Relaxed structures from a DFT study of these cases:
- an O vacancy with 2 N in place of 2 O beside it near the interface of amorphous HfO2 on amorphous SiO2
- an O vacancy near the interface of amorphous HfO2 on amorphous SiO2

They can include metastable forms and reference structures, such as a clean host or a free molecule. Learned potentials proposed many of the starting structures, and made any amorphous part.

A periodic cell (Hf40N2O147Si35), relaxed in r2SCAN:
224
Lattice="11 0 0 0 11 0 0 0 24.3671" pbc="T T T"
O 7.213 3.851 0.1
Hf 8.047 7.489 0.138
Si 8.036 2.446 0.196
Hf 3.383 10.775 0.188
O 1.452 3.169 0.459
O 0.993 8.742 0.803
O 6.999 1.396 0.935
Hf 4.36 7.607 0.893
O 9.399 2.812 1.05
O 6.239 8.113 1.117
O 1.709 0.365 1.228
Hf 10.95 4.372 1.237
O 9.083 8.95 1.277
Hf 7.253 10.213 1.406
Hf 10.819 10.548 1.479
O 4.053 0.969 1.825
O 8.558 6.433 1.885
O 3.581 9.352 1.861
O 8.961 0.281 1.964
Hf 2.348 2.139 2.084
O 0.683 5.952 2.217
O 4.133 3.435 2.526
O 3.424 6.769 2.454
Hf 5.673 2.034 2.729
O 0.114 1.349 2.912
O 5.876 10.883 2.944
O 7.38 3.118 2.976
O 0.062 9.225 3.033
Hf 9.177 1.957 3.115
O 9.792 4.232 3.128
Hf 1.548 7.755 3.091
O 1.348 3.551 3.159
Hf 9.222 8.182 3.185
O 7.487 9.124 3.167
Hf 7.875 5.105 3.307
Hf 3.769 10.512 3.482
O 5.948 5.567 3.643
Hf 3.993 5.189 3.671
O 2.553 1.09 3.899
Hf 0.352 5.092 4.28
O 10.861 7.172 4.298
O 8.122 0.654 4.351
O 2.719 8.848 4.383
O 8.269 6.741 4.499
O 5.308 1.784 4.643
O 2.152 6.053 4.559
Hf 6.741 10.041 4.81
Hf 1.047 1.99 4.92
O 9.944 2.375 5.114
O 9.074 9.157 5.223
O 4.732 10.184 5.183
O 3.811 3.926 5.286
O 7.6 4.468 5.484
O 6.131 8.166 5.473
O 0.211 0.223 5.64
O 4.436 6.324 5.55
O 1.234 3.881 5.673
Hf 6.51 6.237 5.835
O 10.116 5.366 5.909
Hf 9.128 0.396 6.077
Hf 9.719 7.421 6.08
Hf 4.099 8.414 6.099
Hf 4.4 2.264 6.344
Hf 2.695 5.205 6.525
O 2.352 1.643 6.578
Hf 9.117 3.675 6.559
O 7.256 10.695 6.686
O 0.333 8.195 7.085
O 8.338 1.904 7.16
O 8.089 6.883 7.151
Hf 0.796 10.221 7.208
O 2.699 9.679 7.342
O 3.179 7.016 7.448
O 4.822 0.592 7.504
O 5.831 2.922 7.637
O 1.072 5.653 7.788
O 9.78 10.38 7.775
O 10.991 3.124 7.913
O 3.341 3.767 7.918
O 5.037 8.787 7.858
O 5.818 5.813 8.029
Hf 6.713 0.987 8.211
O 8.863 4.419 8.408
Hf 1.801 2.284 8.463
Hf 1.634 7.536 8.608
O 0.834 0.518 8.746
Hf 7.735 6.07 8.982
Hf 4.032 10.39 8.964
Hf 10.829 4.703 9.187
Hf 5.017 4.052 9.302
Hf 4.853 7.437 9.343
O 3.296 1.356 9.492
O 6.078 10.467 9.538
O 3.136 8.538 9.633
O 8.39 1.115 9.655
O 0.429 8.963 9.685
O 6.879 7.633 9.822
Hf 10.05 10.789 9.783
O 9.579 6.423 9.858
O 3.857 5.819 9.972
O 5.891 2.244 10.11
O 1.331 3.545 10.17
O 6.854 4.62 10.17
O 1.075 6.261 10.16
Hf 7.916 2.881 10.603
O 9.104 9.216 10.716
O 9.811 3.665 10.839
Hf 10.642 7.651 11.011
Hf 7.098 9.347 11.034
O 3.856 3.708 11.091
O 3.971 10.686 11.205
O 10.733 0.868 11.271
O 5.049 8.403 11.28
Hf 4.154 1.755 11.423
Hf 2.531 5.343 11.573
Hf 0.315 2.648 11.745
O 7.256 10.964 12.135
Si 4.181 9.429 12.197
O 1.248 7.005 12.348
O 2.288 1.714 12.381
O 7.766 2.5 12.468
O 1.107 4.306 12.842
N 7.255 8.161 12.851
O 2.786 9.052 12.897
O 5.363 1.615 12.972
N 9.918 7.345 13.011
Si 6.93 1.229 13.072
O 3.612 5.986 13.095
Si 8.376 7.155 13.439
O 5.173 9.76 13.464
Si 0.431 7.051 13.757
Si 1.742 1.421 13.9
O 0.359 2.307 13.872
Si 6.213 8.683 14.091
O 1.369 10.882 14.138
O 9.613 4.037 14.313
Si 2.046 9.427 14.291
Si 0.282 4.136 14.406
O 7.91 6.006 14.433
Si 4.408 6.095 14.485
O 7.463 0.951 14.577
O 5.391 7.388 14.589
O 0.894 8.356 14.596
O 5.181 4.672 14.68
O 0.489 5.774 14.693
O 2.83 1.947 14.945
O 7.179 9.394 15.22
Si 8.532 4.741 15.286
O 3.108 9.437 15.493
Si 7.761 10.856 15.708
O 0.693 3.706 15.931
O 7.291 3.851 15.862
O 3.523 6.269 15.855
Si 5.666 3.901 16.026
O 5.02 2.42 16.221
O 9.323 10.91 16.193
Si 3.489 1.939 16.428
O 9.321 5.366 16.539
O 0.454 1.284 16.99
Si 3.41 9.912 16.995
O 6.989 0.237 17.067
O 3.26 0.504 17.104
Si 0.991 2.826 17.228
O 5.059 4.714 17.31
Si 4.22 6.114 17.317
O 4.946 9.685 17.333
O 2.605 2.897 17.393
Si 10.076 0.568 17.485
O 5.37 7.204 17.619
O 2.511 9.046 18.017
Si 9.085 5.656 18.099
Si 6.217 10.273 18.084
O 9.232 1.75 18.242
O 7.76 6.503 18.283
O 3.088 6.42 18.441
O 7.062 8.97 18.547
O 0.282 3.337 18.601
O 10.336 10.446 18.632
O 10.347 6.476 18.663
Si 6.553 7.439 18.682
O 8.838 4.272 18.881
Si 9.781 3 19.133
Si 2.679 7.859 19.113
O 5.921 0.168 19.389
O 1.3 7.689 19.893
Si 10.782 7.196 20.035
O 6.078 7.087 20.194
O 3.802 8.352 20.186
Si 9.852 10.117 20.152
O 9.876 8.511 20.342
O 8.362 10.681 20.411
Si 6.957 0.459 20.588
O 7.201 2.042 20.724
O 9.704 2.715 20.735
Si 4.831 7.527 21.132
O 10.639 6.115 21.242
O 10.845 10.835 21.219
Si 8.337 2.779 21.613
O 4.012 6.25 21.692
O 7.853 4.283 21.943
O 6.232 10.959 21.928
O 5.43 8.478 22.314
O 1.042 1.795 22.548
Si 0.42 0.276 22.659
O 2.7 4.061 22.686
O 5.307 4.228 22.707
Si 10.762 6.47 22.823
Si 3.957 5.117 22.864
O 1.138 7.378 22.879
O 8.471 2.01 23.05
Si 6.151 9.768 22.979
O 1.684 10.194 23.002
Si 6.802 4.685 23.12
O 9.55 7.39 23.273
Si 2.14 2.69 23.357
O 6.896 6.228 23.48
Si 1.64 8.645 23.701
O 7.56 9.425 23.698
O 3.302 1.664 23.791
O 10.801 5.193 23.833
O 10.463 0.05 23.909
O 3.262 8.645 23.861
O 3.967 5.902 24.271
O 5.359 10.364 24.281

A periodic cell (Hf40N2O147Si35, charge -1, net moment 1 μB), relaxed in r2SCAN:
224
Lattice="11 0 0 0 11 0 0 0 24.3671" pbc="T T T"
O 6.976 3.68 0.068
Hf 8.004 7.402 0.138
Si 7.931 2.366 0.191
Hf 3.358 10.797 0.227
O 1.133 3.29 0.567
O 0.903 8.733 0.752
Hf 4.318 7.583 0.911
O 6.972 1.27 0.958
O 9.256 2.81 1.057
Hf 10.533 4.63 1.158
O 6.218 8.089 1.162
O 1.659 0.29 1.313
O 8.992 8.722 1.428
O 8.654 5.842 1.452
Hf 7.247 10.13 1.471
Hf 10.827 10.481 1.469
O 3.6 9.365 1.815
O 3.994 0.951 1.858
O 8.975 0.173 1.993
Hf 2.237 2.16 2.048
O 0.587 5.909 2.269
O 4.101 3.416 2.528
O 3.368 6.764 2.476
Hf 5.613 2 2.742
O 0.102 1.399 2.877
O 5.812 10.861 2.944
O 7.333 3.059 2.959
Hf 9.182 1.924 3.11
O 0.113 9.221 3.078
O 9.751 4.164 3.202
Hf 7.829 5.022 3.172
Hf 1.517 7.677 3.185
O 7.467 9.179 3.289
O 1.445 3.504 3.366
O 5.905 5.554 3.548
Hf 9.264 8.348 3.488
Hf 3.69 10.502 3.482
Hf 3.943 5.137 3.673
O 2.523 1.082 3.901
Hf 0.324 5.038 4.319
O 8.247 6.702 4.312
O 8.12 0.647 4.366
O 10.868 7.146 4.405
O 2.699 8.827 4.378
O 2.136 6.027 4.589
O 5.331 1.761 4.677
Hf 6.628 10.148 4.849
Hf 1.068 2.028 4.948
O 9.933 2.371 5.136
O 4.63 10.234 5.208
O 3.806 3.907 5.306
O 7.531 4.456 5.41
O 6.078 8.224 5.387
O 9.135 9.156 5.364
O 0.199 0.219 5.577
O 4.45 6.315 5.557
Hf 6.517 6.289 5.67
O 1.207 3.896 5.79
O 10.066 5.326 5.941
Hf 9.136 0.378 6.097
Hf 4.07 8.415 6.1
Hf 9.773 7.318 6.309
Hf 4.389 2.252 6.38
Hf 8.99 3.66 6.519
O 2.325 1.62 6.617
Hf 2.691 5.189 6.568
O 7.24 10.699 6.713
O 0.473 8.253 7.024
O 7.914 6.877 7.105
Hf 0.865 10.267 7.139
O 8.33 1.881 7.193
O 2.762 9.742 7.301
O 4.816 0.6 7.528
O 3.14 7.033 7.469
O 5.833 2.896 7.677
O 1.124 5.585 7.849
O 5.028 8.749 7.833
O 9.842 10.391 7.761
O 3.341 3.702 7.93
O 10.941 3.086 8.015
O 5.689 5.733 8.156
Hf 6.715 0.987 8.252
O 8.79 4.495 8.322
Hf 1.77 2.317 8.509
O 0.888 0.491 8.747
Hf 1.531 7.511 8.656
Hf 4.016 10.376 8.943
Hf 7.661 6.074 9.026
Hf 10.681 4.738 9.174
Hf 4.717 7.32 9.234
Hf 4.991 4.005 9.353
O 6.055 10.414 9.499
O 3.251 1.326 9.567
O 3.109 8.541 9.633
O 8.359 1.053 9.706
O 0.383 8.931 9.732
Hf 10.137 10.781 9.76
O 6.641 7.62 9.856
O 3.667 5.759 9.956
O 5.849 2.163 10.171
O 6.849 4.528 10.187
O 0.871 6.247 10.179
O 9.312 6.291 10.205
O 1.294 3.58 10.254
O 9.089 9.242 10.621
Hf 7.824 2.761 10.758
O 9.717 3.541 10.797
Hf 7.178 9.375 10.924
O 3.844 3.652 11.119
Hf 10.496 7.626 11.099
O 4.052 10.583 11.171
O 10.743 0.829 11.3
Hf 4.091 1.711 11.493
Hf 2.312 5.255 11.492
O 4.673 8.016 11.662
Hf 0.232 2.641 11.787
O 7.168 10.888 12.131
Si 3.929 9.419 12.254
O 1.176 7.062 12.352
O 2.245 1.712 12.505
O 7.693 2.354 12.632
N 7.231 8.074 12.622
O 0.857 4.378 12.796
O 2.471 9.375 12.886
O 5.286 1.45 13.066
O 3.249 5.678 13.147
N 9.903 7.707 13.093
Si 5.661 7.982 13.085
Si 6.853 1.05 13.19
O 4.996 9.436 13.504
Si 0.372 7.214 13.778
Si 8.404 7.835 13.83
O 0.298 2.416 13.942
Si 1.663 1.51 14.038
O 5.33 6.832 14.123
O 1.153 0.018 14.345
O 9.498 4.19 14.303
Si 0.158 4.272 14.404
Si 4.161 5.761 14.428
Si 1.908 9.601 14.397
O 8.036 6.437 14.631
O 7.401 0.592 14.651
O 4.81 4.31 14.7
O 0.377 5.898 14.672
O 0.947 8.387 14.751
O 8.38 9.089 14.907
O 2.813 1.953 15.065
Si 8.458 5.004 15.25
O 3.089 9.673 15.476
Si 8.233 10.55 15.574
O 7.177 4.065 15.694
O 3.505 6.272 15.833
O 0.692 3.873 15.924
O 9.653 0.197 16.046
Si 5.609 3.85 16.031
O 5.073 2.352 16.392
Si 3.493 1.981 16.547
O 9.264 5.308 16.609
Si 3.501 10.017 16.985
O 7.544 10.421 17.023
O 0.606 1.494 17.066
O 5.078 9.828 17.132
O 3.263 0.578 17.296
Si 1.038 3.058 17.252
O 5.069 4.747 17.288
Si 4.2 6.121 17.291
O 2.659 3.079 17.416
Si 10.222 0.753 17.451
O 5.318 7.239 17.628
O 2.68 9.052 17.979
Si 6.351 10.148 18.03
Si 9.039 5.724 18.123
O 9.307 1.889 18.212
O 7.72 6.589 18.318
O 3.067 6.404 18.422
O 0.291 3.539 18.629
O 10.318 6.591 18.567
O 10.476 10.599 18.574
Si 6.417 7.336 18.809
O 8.827 4.388 19.002
O 6.728 8.902 18.992
O 6.164 0.374 19.069
Si 2.721 7.867 19.076
Si 9.801 3.122 19.162
O 1.306 7.764 19.796
Si 10.78 7.301 19.927
Si 9.956 10.238 20.072
O 5.9 6.759 20.237
O 3.815 8.318 20.196
O 9.911 8.634 20.231
O 8.485 10.832 20.295
Si 7.021 0.484 20.434
O 7.153 2.053 20.761
O 9.677 2.753 20.753
O 10.573 6.224 21.126
Si 4.753 7.431 21.178
O 10.927 10.885 21.204
Si 8.304 2.777 21.633
O 6.273 10.751 21.654
O 3.802 6.279 21.786
O 7.779 4.261 22
O 5.451 8.367 22.314
O 0.953 1.851 22.628
O 5.166 4.234 22.644
Si 0.409 0.307 22.68
Si 10.638 6.619 22.697
O 0.989 7.561 22.744
O 2.533 4.112 22.786
Si 3.827 5.114 22.92
Si 6.143 9.733 22.881
O 1.722 10.282 23.039
O 8.441 1.972 23.053
Si 6.662 4.618 23.133
O 9.373 7.486 23.121
Si 1.908 2.814 23.53
O 6.778 6.146 23.556
O 10.717 5.357 23.711
Si 1.599 8.694 23.674
O 7.485 9.42 23.748
O 3.206 8.595 23.866
O 10.434 10.987 23.898
O 5.238 10.441 24.033
O 3.06 1.857 24.147
O 3.922 5.855 24.345

A periodic cell (Hf40N2O147Si35, charge -1, net moment 1 μB), relaxed in r2SCAN:
224
Lattice="11 0 0 0 11 0 0 0 24.3671" pbc="T T T"
O 7.018 3.703 0.076
Si 7.949 2.369 0.188
Hf 8.031 7.354 0.154
Hf 3.318 10.802 0.2
O 1.205 3.265 0.542
O 0.817 8.782 0.619
O 6.976 1.275 0.947
Hf 4.322 7.637 0.871
O 9.282 2.789 1.053
Hf 10.576 4.604 1.146
O 1.654 0.324 1.231
O 6.24 8.01 1.199
O 9.015 8.73 1.392
Hf 10.82 10.492 1.419
O 8.701 5.841 1.492
Hf 7.233 10.101 1.475
O 3.994 0.93 1.844
O 3.439 9.314 1.861
O 8.966 0.155 1.99
Hf 2.248 2.143 2.054
O 0.642 5.883 2.237
O 3.445 6.741 2.44
O 4.143 3.413 2.517
Hf 5.639 1.988 2.719
O 0.116 1.353 2.865
O 5.818 10.826 2.943
O 7.359 3.052 2.979
O 0.184 9.209 3.007
Hf 9.203 1.898 3.111
O 9.804 4.128 3.2
Hf 1.625 7.691 3.164
Hf 7.897 5.013 3.252
O 7.498 9.145 3.287
O 1.461 3.457 3.36
Hf 9.319 8.34 3.389
Hf 3.72 10.481 3.492
O 5.985 5.549 3.637
Hf 4.022 5.144 3.671
O 2.52 1.028 3.886
Hf 0.385 5.023 4.276
O 8.367 6.72 4.334
O 10.935 7.159 4.346
O 8.148 0.62 4.375
O 2.744 8.789 4.429
O 2.19 6.012 4.536
O 5.336 1.738 4.648
Hf 6.67 10.111 4.859
Hf 1.104 1.99 4.976
O 9.982 2.323 5.137
O 4.677 10.198 5.213
O 3.858 3.916 5.297
O 9.238 9.149 5.292
O 7.642 4.474 5.454
O 6.158 8.189 5.473
O 4.475 6.318 5.552
O 0.263 0.198 5.71
O 1.257 3.891 5.757
Hf 6.535 6.244 5.779
O 10.151 5.332 5.911
Hf 9.171 0.374 6.108
Hf 9.827 7.341 6.144
Hf 4.119 8.402 6.139
Hf 4.449 2.261 6.368
Hf 2.715 5.191 6.546
O 2.413 1.661 6.595
Hf 9.129 3.64 6.565
O 7.284 10.678 6.709
O 8.112 6.869 7.092
O 0.368 8.156 7.147
O 8.354 1.885 7.165
Hf 0.81 10.186 7.293
O 3.135 7.038 7.399
O 2.731 9.707 7.364
O 4.87 0.594 7.519
O 5.869 2.933 7.651
O 1.098 5.631 7.819
O 9.783 10.386 7.826
O 10.986 3.101 7.914
O 3.376 3.774 7.929
O 5.065 8.767 7.882
O 5.837 5.841 8.027
Hf 6.747 0.975 8.265
O 8.864 4.413 8.394
Hf 1.817 2.287 8.481
Hf 1.673 7.507 8.686
O 0.848 0.534 8.787
Hf 7.753 6.084 8.959
Hf 4.077 10.395 8.986
Hf 10.831 4.688 9.189
Hf 5.039 4.072 9.307
Hf 4.915 7.453 9.399
O 3.324 1.359 9.483
O 6.101 10.469 9.56
O 8.425 1.157 9.682
O 3.183 8.533 9.651
O 0.47 8.97 9.681
O 9.62 6.445 9.758
Hf 10.062 10.806 9.832
O 6.939 7.644 9.853
O 3.864 5.846 9.956
O 5.913 2.261 10.117
O 1.333 3.514 10.169
O 6.873 4.646 10.16
O 1.078 6.219 10.194
Hf 7.92 2.912 10.639
O 9.821 3.684 10.85
O 9.148 9.226 10.756
Hf 10.626 7.631 11.026
O 3.875 3.723 11.075
Hf 7.158 9.309 11.175
O 3.988 10.692 11.201
O 10.744 0.881 11.321
O 5.084 8.4 11.321
Hf 4.16 1.769 11.419
Hf 2.541 5.369 11.602
Hf 0.32 2.669 11.771
O 7.27 0.039 12.121
Si 4.203 9.445 12.208
O 1.308 7.028 12.346
O 2.307 1.724 12.382
O 7.751 2.559 12.507
O 1.148 4.317 12.849
N 9.937 7.284 12.941
O 2.799 9.079 12.889
O 5.349 1.648 12.976
N 7.356 8.275 12.965
Si 6.918 1.273 13.086
O 3.659 6.016 13.082
O 5.181 9.8 13.466
Si 0.429 7.072 13.726
Si 8.506 7.367 13.819
Si 1.775 1.445 13.909
O 0.397 2.326 13.893
Si 6.234 8.743 14.135
O 7.874 5.877 14.195
O 1.416 10.909 14.171
O 9.653 3.999 14.319
Si 2.061 9.434 14.287
Si 0.301 4.166 14.425
Si 4.442 6.126 14.478
O 7.405 1.014 14.609
O 5.406 7.426 14.594
O 0.9 8.377 14.579
O 5.169 4.682 14.682
O 0.517 5.8 14.681
O 2.852 2.013 14.944
Si 8.491 4.749 15.169
O 7.025 9.517 15.347
O 3.134 9.425 15.484
O 7.292 3.835 15.831
O 3.53 6.291 15.836
Si 7.693 10.944 15.766
O 0.714 3.759 15.959
Si 5.678 3.919 16.02
O 9.274 -0.001 16.194
O 5.02 2.445 16.256
Si 3.486 1.973 16.435
O 9.239 5.433 16.437
O 0.435 1.339 16.994
Si 3.405 9.936 16.978
O 3.219 0.524 17.068
O 6.984 0.33 17.17
Si 0.993 2.869 17.249
O 5.085 4.758 17.303
Si 4.22 6.141 17.298
O 2.608 2.915 17.422
O 4.933 9.749 17.359
Si 10.041 0.647 17.474
O 5.334 7.265 17.612
Si 9.051 5.727 17.993
O 2.504 9.07 17.997
Si 6.196 10.318 18.129
O 9.212 1.833 18.238
O 7.718 6.539 18.266
O 3.081 6.433 18.424
O 10.309 6.586 18.524
O 0.29 3.372 18.632
O 7.036 9.006 18.579
O 10.294 10.522 18.618
Si 6.52 7.475 18.675
O 8.863 4.364 18.831
Si 9.765 3.078 19.125
Si 2.664 7.875 19.081
O 5.852 0.146 19.47
O 1.267 7.71 19.823
Si 10.735 7.257 19.919
Si 9.819 10.181 20.131
O 6.03 7.094 20.182
O 3.761 8.369 20.185
O 9.86 8.575 20.287
O 8.325 10.714 20.429
Si 6.907 0.454 20.644
O 9.629 2.786 20.725
O 7.126 2.042 20.754
O 10.539 6.166 21.11
Si 4.784 7.527 21.122
O 10.808 10.911 21.195
Si 8.273 2.789 21.617
O 3.938 6.262 21.673
O 7.748 4.272 21.974
O 6.23 10.941 22.012
O 5.399 8.448 22.325
Si 0.373 0.348 22.639
O 0.957 1.881 22.577
O 5.168 4.215 22.687
Si 10.659 6.573 22.676
O 1.02 7.51 22.691
O 2.559 4.133 22.75
Si 3.85 5.148 22.861
O 1.675 10.299 22.94
O 8.436 1.994 23.038
Si 6.125 9.718 23.029
Si 6.665 4.623 23.139
O 9.407 7.44 23.143
Si 1.955 2.808 23.477
O 6.779 6.158 23.534
Si 1.564 8.717 23.579
O 10.745 5.31 23.692
O 3.171 8.67 23.834
O 7.514 9.361 23.775
O 10.416 0.071 23.881
O 3.117 1.809 24.018
O 3.898 5.954 24.253
O 5.278 10.254 24.326

A periodic cell (Hf40N2O147Si35, charge +2), relaxed in r2SCAN:
224
Lattice="11 0 0 0 11 0 0 0 24.3671" pbc="T T T"
Hf 7.964 7.426 0.027
Si 7.953 2.433 0.14
O 6.972 3.743 0.074
Hf 3.199 10.794 0.238
O 0.73 8.671 0.439
O 1.111 3.351 0.553
O 7.01 1.29 0.885
Hf 4.265 7.633 0.913
O 9.269 2.877 1.03
Hf 10.538 4.736 1.075
O 6.18 8.091 1.206
Hf 10.727 10.288 1.177
O 1.471 0.308 1.3
O 8.653 5.844 1.297
O 8.982 8.74 1.349
Hf 7.235 10.149 1.452
O 9.071 0.213 1.947
O 3.879 0.912 1.862
O 3.314 9.303 1.884
Hf 2.17 2.2 2.046
O 0.533 6.008 2.288
O 4.134 3.375 2.415
O 3.354 6.743 2.493
Hf 5.616 1.979 2.608
O 7.344 3.02 2.902
O 0.152 9.16 2.92
O 5.776 10.852 2.868
O 0.226 1.809 3.008
Hf 9.238 1.973 3.05
Hf 7.776 4.998 2.964
O 9.735 4.244 3.177
Hf 1.6 7.712 3.213
O 7.554 9.276 3.288
O 1.767 3.775 3.381
Hf 9.3 8.343 3.387
O 5.819 5.496 3.466
Hf 3.62 10.535 3.49
Hf 3.759 5.007 3.595
O 2.53 1.149 3.951
O 8.2 6.702 4.059
O 8.175 0.678 4.334
Hf 0.299 5.112 4.301
O 10.843 7.2 4.473
O 2.64 8.877 4.491
O 5.36 1.764 4.576
O 2.107 6.108 4.647
Hf 6.618 10.235 4.794
Hf 1.072 2.116 4.987
O 9.923 2.442 5.171
O 4.624 10.276 5.174
O 7.467 4.478 5.294
Hf 6.46 6.349 5.335
O 6.086 8.308 5.331
O 9.241 9.107 5.333
O 3.82 3.998 5.373
O 0.242 0.287 5.612
O 4.442 6.394 5.635
O 1.178 3.991 5.823
O 10.055 5.37 5.979
Hf 9.167 0.463 6.065
Hf 4.061 8.456 6.102
Hf 4.409 2.258 6.241
Hf 9.78 7.383 6.268
Hf 8.881 3.738 6.415
O 2.393 1.744 6.624
Hf 2.667 5.271 6.632
O 7.278 10.707 6.67
O 7.885 6.723 6.924
O 8.295 1.93 7.121
Hf 0.846 10.128 7.081
O 2.792 9.867 7.159
O 0.352 8.126 7.296
O 4.84 0.653 7.463
O 5.847 2.931 7.575
O 3.042 7.12 7.555
O 9.857 10.443 7.738
O 4.983 8.831 7.867
O 3.292 3.795 8.03
O 1.073 5.604 8.081
Hf 6.727 1.009 8.171
O 0 2.995 8.156
O 8.743 4.315 8.373
O 5.468 5.737 8.37
Hf 1.81 2.271 8.523
O 1.051 0.335 8.692
Hf 7.536 5.989 8.805
Hf 3.913 10.463 8.834
Hf 1.55 7.411 9.062
Hf 5.039 3.898 9.241
Hf 10.681 4.664 9.247
Hf 4.635 7.447 9.266
O 9.399 6.495 9.493
O 6.769 7.722 9.495
O 6 10.53 9.536
O 8.421 1.117 9.595
O 3.347 1.357 9.62
O 3.005 8.782 9.604
Hf 10.166 10.821 9.706
O 0.226 8.85 9.902
O 5.948 2.192 10.085
O 3.177 6.229 10.075
O 6.855 4.586 10.183
O 1.302 3.541 10.368
Hf 7.952 2.86 10.521
O 0.656 6.225 10.625
O 8.922 9.464 10.568
Hf 6.957 9.245 10.727
O 9.761 3.729 10.912
O 3.921 3.778 11.007
Hf 9.982 7.689 11
O 10.853 0.92 11.182
O 5.043 8.343 11.226
Hf 4.168 1.735 11.501
Hf 2.349 5.083 11.475
O 4.093 10.693 11.563
Hf 0.196 2.664 11.901
N 7.859 7.52 11.926
O 8.058 2.205 12.35
Si 4.293 9.293 12.333
O 2.358 1.899 12.504
O 7.314 10.65 12.689
O 10.762 7.598 12.836
O 5.549 1.667 12.926
O 0.813 4.397 13
O 2.906 8.806 13.021
Si 7.071 1.262 13.19
O 3.121 5.784 13.16
Si 7.173 6.615 13.203
O 5.595 6.488 13.385
N 7.936 8.11 13.477
O 5.365 9.352 13.578
O 7.918 5.346 13.789
Si 6.961 9.46 13.821
Si 1.8 1.412 13.982
O 0.396 2.251 14.004
O 1.471 10.827 13.974
Si 4.356 5.774 14.18
Si 0.358 7.207 14.209
Si 2.221 9.452 14.349
Si 0.228 4.123 14.572
O 4.848 4.279 14.589
O 7.488 1.287 14.745
O 9.633 3.803 14.77
O 0.183 5.844 14.899
O 1.157 8.355 14.932
O 2.854 1.794 15.113
Si 8.373 4.69 15.209
O 7.416 9.805 15.309
O 3.309 9.722 15.476
O 4.021 6.566 15.565
O 7.158 3.819 15.807
Si 7.909 0.238 15.899
O 0.954 3.847 15.996
Si 5.557 3.773 15.975
O 9.487 0.31 16.2
O 5.073 2.28 16.343
O 8.741 5.846 16.293
Si 3.528 1.895 16.592
Si 3.542 9.991 17.048
O 0.637 1.456 17.095
Si 4.47 6.253 17.112
O 5.028 4.739 17.159
O 7.154 0.381 17.302
Si 1.164 2.992 17.345
O 3.315 0.531 17.389
O 5.083 9.731 17.359
O 2.768 2.987 17.505
O 5.714 7.185 17.503
Si 10.265 0.734 17.561
Si 9.016 5.811 17.896
O 2.552 9.065 17.897
O 3.283 6.551 18.165
Si 6.327 10.309 18.18
O 10.371 6.582 18.313
O 8.987 4.284 18.374
O 9.445 1.803 18.454
O 10.425 10.456 18.529
O 7.175 8.998 18.608
O 0.44 3.518 18.696
O 7.885 6.505 18.761
Si 6.644 7.479 18.787
Si 2.718 7.86 18.961
Si 9.896 3.202 19.123
O 5.939 0.108 19.519
O 1.33 7.526 19.638
Si 10.772 7.207 19.759
Si 9.918 10.163 20.05
O 3.701 8.394 20.141
O 5.94 7.149 20.201
O 9.974 8.558 20.178
O 8.435 10.707 20.399
Si 7.037 0.487 20.641
O 7.275 2.077 20.659
O 9.655 3.147 20.725
O 10.503 6.148 20.971
Si 4.709 7.604 21.135
O 10.931 10.932 21.068
Si 8.289 2.937 21.575
O 3.882 6.352 21.743
O 6.357 0.072 22.04
O 7.634 4.36 21.952
O 5.339 8.599 22.266
Si 0.388 0.363 22.546
Si 10.62 6.616 22.528
O 0.973 7.581 22.472
O 0.918 1.911 22.573
O 5.079 4.242 22.709
O 2.491 4.17 22.765
Si 3.775 5.192 22.89
O 1.694 10.328 22.926
O 8.48 2.134 22.993
O 9.334 7.445 23.009
Si 6.06 9.843 23.007
Si 6.572 4.668 23.14
Si 1.564 8.693 23.446
Si 1.87 2.862 23.5
O 6.65 6.209 23.545
O 10.773 5.418 23.623
O 10.351 0.01 23.706
O 3.139 8.643 23.835
O 7.434 9.424 23.78
O 2.972 1.854 24.149
O 3.821 5.955 24.311
O 5.165 10.379 24.264
